Simulation summary

InGaZnO₄ in the amorphous phase, O atom (bonded to 1 In and 3 Ga at 1.85 to 2.17 Å), quenched structure 5, no defects by HSE06 on r²SCAN geometries (remark: such values missed their lab check; a learned potential made the glass; the sign means little, as η is near 1) -> ¹⁷O quadrupole coupling C_Q (eQV_zz/h) -3.03 MHz